Simulation summary

bare copper(111) versus amorphous SiO$_{2}$, OH coverage 4.1 nm⁻², initial uptake of Hf(NO3)4 after the inhibitor acetylacetone (enol) (100 Pa; a full layer wherever it stays), P$_{prec}$ = 10 Pa | transition-state theory on r2SCAN+rVV10 (no better than guessing on published processes) (remark: this method missed its lab check on sticking probabilities; first steps on ideal surfaces, not a film's selectivity; one patch of a glass that a learned potential made; the limits are for a further step that takes 1 s or no time; the slab has a lower form; this approach missed its lab check on selectivity; uptake on Cu(111) may be too high) | lower limit of log10 of the uptake-rate ratio Cu(111)/SiO$_{2}$ at 150 °C: 0.0 | maximum log10 ratio of uptake rates, Cu(111) over SiO$_{2}$, at 150 °C (upper bound): 1.8